{"formula": "intergranular tantalum diffusion along the Σ3(111)[1-10] symmetrical tilt boundary in fcc copper", "xc": "DFT-r2SCAN", "remark": "this method missed its lab check", "energy of Ta in the substitutional position above its ground-state configuration there [eV]": 0.00, "substitutional tantalum–copper vacancy pair energy relative to the most stable tantalum state there [eV]": 1.07}
{"formula": "Ta diffusion along the coincidence-site-lattice interface between Rh(111) and O-terminated α-quartz SiO2(0001)", "case": "periodic interface cell with 13:4 surface cells, 13.9° between the lattices, SiO2 strain -1.5% × -1.5%", "xc": "RPBE", "remark": "the same calculation in r2SCAN missed its lab check; an idealized interface", "energy of Ta in the substitutional position above its ground-state configuration there [eV]": 0.00, "substitutional tantalum–rhodium vacancy pair energy relative to the most stable tantalum state there [eV]": 0.89}
{"formula": "Ta diffusion along the Σ7 (21-30)[0001] symmetric tilt grain boundary in hcp Ru", "xc": "DFT-r2SCAN", "remark": "this method missed its lab check", "energy of Ta in the substitutional position above its ground-state configuration there [eV]": 0.00, "substitutional tantalum–ruthenium vacancy pair energy relative to the most stable tantalum state there [eV]": 1.28, "relative energy of the Ta interstitial or interstitialcy, referenced to the most stable Ta state there [eV]": 1.12}